First-principles data

1. clean Ru(0001), reaction Ru(EtCp)2 → C14H17Ru* + H* (by C-H scission; Ru(EtCp)2 = bis(ethylcyclopentadienyl)ruthenium) at a full inhibitor layer of 1-octanethiol (bound by OctSH → C8H17S* + ½ H2; 5.7 per nm²), less one molecule per cell,, 1.57 nm² supercell: r2SCAN+rVV10 (remark: an unconfirmed saddle; the reference layer relaxed to a lower form) length of the reacting C–H bond in the transition-state structure 1.56 Å, length of the reacting H–Ru bond in the transition-state structure 1.71 Å, length of the reacting C–Ru bond in the transition-state structure 2.30 Å
2. bare W(110), reaction Hf(MeCp)2Me2 → C14H19Hf* + H* (by C-H scission; Hf(MeCp)2Me2 = dimethylbis(methylcyclopentadienyl)hafnium) at a full inhibitor layer of (dimethylamino)trimethylsilane (bound by SiMe3(NMe2) → SiC5H14N* + ½ H2; 2.0 per nm²), less one molecule per cell,, 1.48 nm² cell: r2SCAN+rVV10 (remark: other bonds change too) length of the reacting C–H bond in the transition-state structure 1.42 Å, length of the reacting H–W bond in the transition-state structure 1.83 Å, length of the reacting C–W bond in the transition-state structure 2.32 Å
3. bare Cu(111), reaction SiH2(NEt2)2 → C8H21N2Si* + H* (by C-H scission; SiH2(NEt2)2 = bis(diethylamino)silane) at a full inhibitor layer of aniline (bound by aniline → C6H6N* + ½ H2; 5.4 per nm²), less one molecule per cell,, 1.48 nm² cell: r2SCAN+rVV10 length of the reacting C–H bond in the transition-state structure 1.81 Å, length of the reacting H–Cu bond in the transition-state structure 1.61 Å, length of the reacting C–Cu bond in the transition-state structure 2.18 Å